Computed values

crystal; space group; system; theory; remark; result
FeIr4Al3; P4/mmm; neutral Fe-on-Al antisite (site 3 of 3), 32-atom cell; rVV10; -; "DOS within ~0.4 eV of EF 0.704 states/eV per atom; spin polarization near EF -65.36 %; total spin magnetic moment of the cell 21.23 μ_B; maximum spin magnetic moment on a single atom 3.094 μ_B"
fergusonite YNbO4; C2/c; Ni substituting for Nb, 1 in 4; BEEF-vdW; -; "total spin magnetic moment of the cell 0.998 μ_B; maximum spin magnetic moment on a single atom 0.297 μ_B"
EuPtGe3; I4mm; (100) surface, 8.9 Å film; HSE06; doubtful; DOS within ~0.2 eV of EF 0.336 states/eV per atom
MnRh3Ga2; P-3m1, trigonal; neutral Ga monovacancy, 36-atom simulation cell, with respect to the elemental phases; BEEF-vdW; doubtful: it includes the strain energy of another functional's geometry; energy of formation 2.60 eV
CdZn2O3; Pm, monoclinic; neutral Cd monovacancy (site 1 of 2), 24-atom simulation cell, with respect to the elemental phases; LDA; doubtful: it includes the strain energy of another functional's geometry; energy of formation 4.98 eV
MgCd3Te4; P-43m, cubic; Au substituting for Cd, 1 out of 12; HSE06; -; "calculated widest DOS gap near the Fermi level EF 1.508 eV; calculated E_gap (HOMO-LUMO) 0.000 eV"
Pt2CuAl; P4/mmm, tetragonal; Sn substituting for Al, 1 out of 8; r²SCAN; -; DOS within ~0.4 eV of EF 0.211 states/eV per atom
TiAgAl2; P4mm, tetragonal; -; PET-OMat-S (machine-learned potential); -; "second-order elastic constant C11 145.2 GPa; second-order elastic constant C12 62.98 GPa; second-order elastic constant C13 101.8 GPa; second-order elastic constant C33 86.25 GPa; second-order elastic constant C44 67.78 GPa"
BeZn6S4Te3; Cm, monoclinic; neutral interstitial Be, 28-atom simulation cell; PBE0-1/3; -; "calculated widest DOS gap near the Fermi level EF 2.670 eV; calculated E_gap (HOMO-LUMO) 2.670 eV"
BaAg4Sb2; P42/mnm, tetragonal; (100) face, 4.2 Å thick film; vdW-DF3-opt2; -; calculated band gap Eg 0.00 eV
Cu2B2SSe3; C2, monoclinic; P substituting for S, 1 out of 4; mBEEF; doubtful: it includes the strain energy of another functional's geometry; ΔE_sub 0.84 eV
MgY2HfO6; R3, rhombohedral; neutral Mg on the Hf site, 40-atom simulation cell; r2SCAN+D3(BJ); -; "total spin magnetic moment of the cell 2 μ_B; maximum spin magnetic moment on a single atom 0.247 μ_B"
Ca2MgNi4Sb3; P-4m2, tetragonal; -; r²SCAN; -; DOS within ~0.4 eV of EF 0.537 states/eV per atom
LuBiO4; C2/c, monoclinic; (010) face, 5.5 Å thick film; HSE06; -; calculated band gap Eg 2.75 eV
orthorhombic SrZrO3; Pnma, orthorhombic; In substituting for Zr, 1 out of 8; GGA-PBEsol; -; ΔE_sub 7.75 eV
LaRhSi2; Cmcm; (001) surface, 6.3 Å film; HSE12s+SOC; -; E_vac − EF 3.87 eV